Calculations on orthorhombic Mn3NiAl4 (Pmmm) with r2SCAN yield a formation energy of -0.4 eV/atom.
Calculations on rhombohedral NbHPo2 (R3m) with r2SCAN+rVV10 yield a formation energy of -0.3 eV/atom.
With r2SCAN, we obtain for tetragonal Fe2Pt9In (P4/mmm) a formation energy of -0.3 eV/atom.
With r2SCAN, we obtain for Bi4O4Se3 (Amm2) a formation energy of -0.9 eV/atom.
Calculations on monoclinic YAu6In (C2/m) with r2SCAN yield a formation energy of -0.4 eV/atom.
With r2SCAN+rVV10, we obtain for triclinic C16H11AgN4O3 (P-1) a formation energy of 0.1 eV/atom.
Calculations on monoclinic C13SbN2H11Br2 (Cm) with r2SCAN+rVV10 yield a formation energy of -0.1 eV/atom.
With r2SCAN+rVV10, we obtain for trigonal BaSn2Te3 (P-3m1) a formation energy of -0.8 eV/atom.
Calculations on CsLi4NbO5 (P-1) with r2SCAN yield a formation energy of -2.4 eV/atom.
With r2SCAN+rVV10, we obtain for Rb6H5I (C2/m) a formation energy of -0.5 eV/atom.
With r2SCAN, we obtain for orthorhombic CaAl (Cmcm) a formation energy of -0.3 eV/atom.
With r2SCAN, we obtain for CaNi2Al3 (P6/mmm) a formation energy of -0.5 eV/atom.
Calculations on trirutile copper(II) tantalate with r2SCAN yield a formation energy of -2.5 eV/atom.
With r2SCAN, we obtain for CsZn3F9 (P6/mmm) a formation energy of -2.3 eV/atom.
With r2SCAN, we obtain for tetragonal La9In2Al (P4/mmm) a formation energy of -0.3 eV/atom.
Calculations on monoclinic Ba6AsN2Br3 (C2/m) with r2SCAN+rVV10 yield a formation energy of -1.6 eV/atom.
Calculations on triclinic SiAt4O12 (P-1) with r2SCAN yield a formation energy of -0.7 eV/atom.
With r2SCAN, we obtain for TiFe2Pt9 (P4/mmm) a formation energy of -0.5 eV/atom.
With r2SCAN, we obtain for triclinic Ru2Sn13 (P-1) a formation energy of 0.1 eV/atom.
With r2SCAN+rVV10, we obtain for hexagonal Ba2NiCuSb2 (P-6m2) a formation energy of -0.8 eV/atom.
Calculations on cubic Gd3ZnO (Pm-3m) with r2SCAN yield a formation energy of -1.3 eV/atom.
With r2SCAN, we obtain for hexagonal iron (Fe) (P6_3/mmc) a formation energy of 0.1 eV/atom.
Calculations on tetragonal MnCo2ZnC (P4/mmm) with r2SCAN yield a formation energy of 0.0 eV/atom.
With r2SCAN+rVV10, we obtain for monoclinic RbNaZnTe2 (C2/c) a formation energy of -0.9 eV/atom.
Calculations on monoclinic KLiPuCl5 (C2/c) with r2SCAN+rVV10 yield a formation energy of -2.3 eV/atom.
Calculations on Ac(SeO4)Cl (C2/m) with r2SCAN yield a formation energy of -2.0 eV/atom.
With r2SCAN, we obtain for Sc2Mg2Ir4B (I4/mmm) a formation energy of -0.7 eV/atom.
Calculations on hexagonal Zr5Bi3N (P6_3/mcm) with r2SCAN yield a formation energy of -0.7 eV/atom.
With r2SCAN, we obtain for trigonal La3ScAl2O9 (P-3m1) a formation energy of -3.6 eV/atom.
With r2SCAN, we obtain for monoclinic CsP2IO8 (C2/m) a formation energy of -1.7 eV/atom.
Calculations on rhombohedral Na6TlF12 (R-3) with r2SCAN yield a formation energy of -2.3 eV/atom.
With r2SCAN, we obtain for cubic SrPdGe (P2_13) a formation energy of -0.8 eV/atom.